Simulation summary

Task: estimate the r2SCAN+rVV10 result for the etch step (*O)SiF3 + HF(g) + H2O(g) → *OH + H2O(g) + SiF4(g) (HF breaking the last Si-O back bond, with H2O as the proton's relay; once the site has reacted with 2 HF) on α-quartz SiO2(10-10) with 7.6 × 10¹⁴ vicinal silanols cm⁻² (in-plane cell area of 1.31 nm²) (remark: this method missed its lab check on barriers; a higher saddle may lie on the way; a lower path may exist; the saddle covers only a later part of the step; the saddle covers only part of the step).
Answer: reverse activation barrier with respect to the adsorbed final state 0.76 eV

Task: estimate the RPBE//rev-vdW-DF2 result for SiCl2SiCl3 adsorbed on Si/Ti-terminated C54-TiSi2(131) (axes a < b < c) (remark: the same calculation in rev-vdW-DF2 missed its lab check; some starts fell apart, so it may be short-lived).
Answer: ΔE_f (vs. HCl(g), SiH4(g), H2(g)) -4.45 eV

Q: What does HSE give for interstitial H in a TiN(001)/m-HfO2(010)/TiN(001) stack with an excess of 7.5 O per nm² (located in the electrode at a distance of 3.9 Å from interface #2, areal concentration 9.4×10¹³ cm⁻²) (remark: one site in one model; only metastable here; not checked against measurements)?
A: The E_f at the electrode's E_F (H2 molecule reference) is 2.05 eV.

Task: estimate the r²SCAN result for an extra B atom in amorphous W2N (mean over cells) (remark: not checked against measurements; the glass itself settled at a site, which makes this unsure; a most stable site has a host atom moved to another place, and a lower one may have been missed; a cell of the glass isn't fully settled; the settled glass's own saddles weren't calculated, which makes the barrier unsure; a learned potential made the glass).
Answer: zero-point vibrational energy correction to the activation energy of diffusion -0.02 eV